Simulation summary

r2SCAN+rVV10 gives the reaction O-Ta(NMe2)4* + H → O-Ta(NMe2)3* + HNMe2 (ligand's removal by a hydrogen atom; following O-H* + Ta(NMe2)5 → O-Ta(NMe2)4* + HNMe2; the grafted Ta is bonded to one O of the surface) on α-cristobalite SiO2(101) with 4.9 Q3 silanols (single Si-OH) per nm² (surface supercell of 1.63 nm²) (remark: not checked against measurements; an electron probably moves on adsorption; the surface has already gained unpaired spins) a ΔE‡ (from the adsorbed state) of 0.38 eV. r2SCAN+rVV10 predicts that the surface obtained by adsorbing 4.6 HF per nm² on the bare (111) face of bixbyite-structured Y2O3 (cell area 1.94 nm²) (remark: a rebuilt layer, which a real surface needn't reach) has a valence band edge of the top half of the slab, referenced to the vacuum level of -5.09 eV and an E_LUMO − E_vac for the upper half of the slab of -0.95 eV. r2SCAN+rVV10 gives an isolated TiO2(101) slab of 4 cation layers cleaved from bulk anatase (I41/amd) (nothing adsorbed on either face) (remark: not checked against measurements; the k-mesh can miss a band edge) an electron affinity (EA) based on the bulk conduction band edge, averaged over the top and bottom surfaces of 5.20 eV. rev-vdW-DF2 predicts that the reaction Al(N(CH3)2)(iPr-amd)* → Al(iPr-amd)* + N(CH3)2* on Al/Ni-terminated NiAl(110) (iPr-amd: N,N'-diisopropylacetamidinate) (remark: this method puts whole depositions too far uphill) has a surface reaction energy ΔE, each adsorbate in its own cell of 0.70 eV. rev-vdW-DF2//r2SCAN+rVV10 gives the reaction 1/2 Br2(g) → Br(surface) on initially unpassivated, dimerized germanium (100) in the buckled p(2×2) structure, after adsorbing 3.1 bromine atoms per nm² (cell area 1.28 nm²) (remark: r2SCAN+rVV10 missed its lab check on metals) a cumulative average reaction energy up to this coverage, starting from zero of -1.76 eV and an incremental reaction energy, averaged from 1.6 per nm² up to this coverage of -1.74 eV. DD-r2SCAN predicts that In-site Mo (MoIn) in c-In2O3 (ground-state configuration in each charge state) (remark: not checked against measurements) has a (2+/3+) level relative to the valence band maximum of 1.85 eV, a pressure derivative of the (+3/+2) level position above the valence-band maximum of -19 meV/GPa and a pressure coefficient of the (+3/+2) transition level relative to the conduction band, as depth below the CBM of 55 meV/GPa. ωB97X-D3(BJ) gives the gas-phase protolysis NbCl5 + (CH3)3CNH2 → Nb((CH3)3CNH)Cl4 + HCl a d(Nb-Cl) for the reacting bond of reactant 1 of 2.30 Å, a Mayer's bond order for the reacting niobium-chlorine bond in the first-listed reactant of 1.13, a Nb partial charge in the first reactant (Hirshfeld scheme) of 0.74 e, a d(H–N) of the reacting bond in the second reactant of 1.02 Å and a Mayer bond order in reactant 2 of the H–N bond involved in the reaction of 0.99. r2SCAN gives an O vacancy near the interface of amorphous Al2O3 on amorphous InGa3Zn2O8 (1.2 Å into the amorphous Al2O3 from interface 1, at a site bonded to 2 Al + 1 Ga) (remark: one site in one model; one charge is only metastable; a nearby site is lower; a lower state of another sort isn't counted; includes a wider rearrangement of the stack; not converged with the cell's size; a lower structure may be missing; the same calculation in HSE06 missed its lab check) a trap energy ET − EV for the +2/+1 transition, with respect to the a-InGa3Zn2O8 valence band of 2.53 eV and a trap energy ET − EV for the +2/0 transition, with respect to the a-InGa3Zn2O8 valence band of 2.17 eV.